Simulation summary

r²SCAN+rVV10 run on BaBeB2O5 (C2, no. 5), window: 550 1000 finished: frequency of the strongest IR mode between 550 and 1000 cm⁻¹ = 738 cm⁻¹, integrated molar absorption coefficient of the strongest IR line from 550 to 1000 cm⁻¹ = 585 km/mol per formula unit, volume-normalised total infrared band strength in the range 550–1000 cm⁻¹ = 23.02 km/mol per Å³, highest zone-centre vibrational wavenumber excluding the longitudinal-optical (LO) shift = 1389 cm⁻¹